| Crystal | Space group | System | Method | Result |
|---|---|---|---|---|
| Hf3TaBi2P2 | P3m1 | - | SCAN+rVV10 | density of states within about 0.2 eV of the Fermi energy 0.301 states/eV per atom |
| CaMgPt2Al | I-4m2 | - | optPBE-vdW | density of states within about 0.2 eV of the Fermi energy 0.413 states/eV per atom |
| Mg3Ca | Pm-3m | using the Mg3Y cell parameters | DFT (PBEsol) | density of states within about 0.2 eV of the Fermi energy 0.627 states/eV per atom |
| Ta2Nb2Pt | Cm | +2.4% [010] uniaxial strain | hybrid DFT (HSE06) | density of states within about 0.2 eV of the Fermi energy 0.612 states/eV per atom; strain energy 5.127 meV/atom; σ (uniaxial, tension positive) 4.114 GPa |